Calculated properties

Calculations on the Σ17(410) Cu GB with O_i (site 1) + O_i (site 2) with PET-MAD (a learned potential) yield a segregation energy per defect of -1.14 eV, a boundary energy of -0.43 J/m² and an excess volume of 0.817 Å.

Calculations on a Σ5(310) CSL boundary in Co (configuration 2) decorated with interstitial H in void 1 and interstitial B in void 3 with r2SCAN yield a segregation energy per defect of -0.949 eV, an excess volume of 0.417 Å and a specific resistance of 0.9265 fΩ m².

With r2SCAN, we obtain for the C-doped Ir Σ3(111) grain boundary (interstitial site 1) a segregation energy per defect of -0.484 eV, a boundary energy of -1.04 J/m², an excess volume of 0.923 Å and a specific resistance of 0.4975 fΩ m².

With PET-MAD (a learned potential), we obtain for a Σ11(332) grain boundary in Ir with S for its roomy atom and Cl for its tight atom a segregation energy per defect of -1.71 eV and an excess volume of 1.19 Å.

With PET-MAD (a learned potential), we obtain for a Σ5(310) grain boundary in copper with one sulfur atom in interstitial position 1 and another replacing the host atom at the large-volume site a segregation energy per defect of -0.954 eV and an excess volume of 1.94 Å.

Calculations on a Σ3(112) grain boundary in Mo with O in hole 2 with PET-MAD (a learned potential) yield a segregation energy per defect of -2.18 eV, a boundary energy of -2.27 J/m² and an excess volume of 0.492 Å.

With PET-MAD (a learned potential), we obtain for a (10-14) GB in Ru (configuration 2) with interstitial S at site 2 a segregation energy per defect of -1.78 eV, a boundary energy of 0.566 J/m² and an excess volume of 0.533 Å.

Calculations on the copper Σ = 3 (111) boundary with one compressed-site vacancy per 3-fold supercell with PET-MAD (a learned potential) yield a segregation energy per defect of -0.0189 eV and an excess volume of 0.521 Å.

Calculations on a Σ11(113) grain boundary in Ir with H in hole 1 and H in hole 2 and Si for its roomy atom and Si for its tight atom, in a 2-fold cell with LDA (Quantum ESPRESSO, on a learned potential's structure) yield a segregation energy per defect of -0.398 eV and a boundary energy of -0.4 J/m².

With PET-MAD (a learned potential), we obtain for a (10-14) grain boundary in ruthenium where C occupies void 1 and O replaces the host atom at the compressed site a segregation energy per defect of -1.19 eV, a boundary energy of 0.175 J/m² and an excess volume of 0.545 Å.

Calculations on a Σ17(530) W grain boundary co-doped with S (interstitial, site 1) and Cl (substitutional, tight site) with r2SCAN yield a segregation energy per defect of -3.14 eV, a boundary energy of -0.66 J/m² and an excess volume of 1.41 Å.

With PET-MAD (a learned potential), we obtain for the Ru (10-11) GB with V_Ru (tight site, 5× cell) a segregation energy per defect of -0.463 eV, a boundary energy of 0.827 J/m² and an excess volume of 0.193 Å.

Calculations on the Ru (10-11) grain boundary with substitutional O at the tight site with r2SCAN yield a segregation energy per defect of -1.46 eV, a boundary energy of -1.20 J/m², an excess volume of 0.660 Å and a specific resistance of 0.5426 fΩ m².

With PET-OMATPES (a learned potential), we obtain for a Σ5 twist (100) grain boundary in Co with S in hole 1 and B in hole 2 and B in hole 3 a segregation energy per defect of -1.50 eV, a boundary energy of -1.10 J/m² and an excess volume of 0.696 Å.

With PET-MAD (a learned potential), we obtain for structure 2 of the Mo Σ11(113) boundary with C occupying interstice 2 a segregation energy per defect of -1.76 eV, a boundary energy of 1.52 J/m² and an excess volume of 0.239 Å.

With r²SCAN (our DFT code, relaxing), we obtain for a Σ11(113) grain boundary in Ir with Si for its tight atom a segregation energy per defect of -0.358 eV, a boundary energy of 0.129 J/m², an excess volume of 1.18 Å and a specific resistance of 1.015 fΩ m².

With r²SCAN (our DFT code, relaxing), we obtain for a Σ3(111) grain boundary in Cu with B at both interstitial site 1 and the tight substitutional site a segregation energy per defect of -0.515 eV, a boundary energy of -2.97 J/m², an excess volume of 2.30 Å and a specific resistance of 0.6182 fΩ m².

With r2SCAN, we obtain for the S-doped Ir Σ3(112) grain boundary (interstitial site 1) a segregation energy per defect of -0.952 eV, a boundary energy of 0.105 J/m², an excess volume of 0.875 Å and a specific resistance of 0.8458 fΩ m².

With PET-MAD (a learned potential), we obtain for a Σ17(530) grain boundary in Cu with C in hole 1 and C for its roomy atom a segregation energy per defect of -0.154 eV, a boundary energy of 0.774 J/m² and an excess volume of 0.670 Å.

With PET-MAD (a learned potential), we obtain for a (31-40) grain boundary in Ru with C in hole 2 and its roomy atom taken out and its tight atom taken out a segregation energy per defect of -0.827 eV, a boundary energy of 2.33 J/m² and an excess volume of 0.710 Å.

Calculations on a Σ = 9 (114) grain boundary in W with solute N in interstitial void 1 with r2SCAN yield a segregation energy per defect of -2.32 eV, a boundary energy of 0.867 J/m² and an excess volume of 0.403 Å.

Calculations on the Ru (11-22) GB + F interstitial (site #1) with PET-MAD (a learned potential) yield a segregation energy per defect of -0.448 eV, a boundary energy of 0.232 J/m² and an excess volume of 0.447 Å.

With PET-MAD (a learned potential), we obtain for the Ir Σ27(115) GB with P and H interstitials at sites 1 and 3 respectively a segregation energy per defect of -1.37 eV, a boundary energy of 0.346 J/m² and an excess volume of 0.695 Å.

Calculations on a Σ19(331) grain boundary in Rh, second form, with H in hole 2 and Si for its tight atom with PET-MAD (a learned potential) yield a segregation energy per defect of -0.364 eV and an excess volume of 1.19 Å.

With PET-MAD (a learned potential), we obtain for a Ru (20-21) grain boundary with interstitial O at site 1 and substitutional S at the loose site a segregation energy per defect of -0.979 eV, a boundary energy of -0.485 J/m² and an excess volume of 1.00 Å.

Calculations on Ir Σ11(113) GB + N_i (site 1, 2× supercell) with PET-MAD (a learned potential) yield a segregation energy per defect of 0.436 eV, a boundary energy of 0.735 J/m² and an excess volume of 0.324 Å.

With PET-MAD (a learned potential), we obtain for a Σ11(332) grain boundary in Cu, second form, with C in hole 1 and C for its roomy atom and S for its tight atom a segregation energy per defect of -0.854 eV, a boundary energy of -0.509 J/m² and an excess volume of 1.20 Å.

With PET-MAD (a learned potential), we obtain for a Σ13(510) grain boundary in W with H in hole 1 and F for its roomy atom a segregation energy per defect of -2.31 eV and an excess volume of 1.19 Å.

With PET-MAD (a learned potential), we obtain for a Σ5(310) grain boundary in W with Cl for its tight atom a segregation energy per defect of -2.41 eV, a boundary energy of -0.279 J/m² and an excess volume of 1.50 Å.

With r2SCAN, we obtain for the Σ5(310) Mo GB co-doped with S (interstitial position 1) and C (compact substitutional position) a segregation energy per defect of -1.83 eV, a boundary energy of -1.90 J/m², an excess volume of 1.42 Å and a specific resistance of 1.644 fΩ m².

Calculations on a Σ5(310) grain boundary in Mo with S in hole 1 and S for its roomy atom and its tight atom taken out, in a 2-fold cell with PET-MAD (a learned potential) yield a segregation energy per defect of -1.75 eV and an excess volume of 1.36 Å.

With PET-MAD (a learned potential), we obtain for a Σ17(410) boundary in molybdenum missing its tightly packed atom a segregation energy per defect of -2.53 eV, a boundary energy of 1.90 J/m² and an excess volume of 0.184 Å.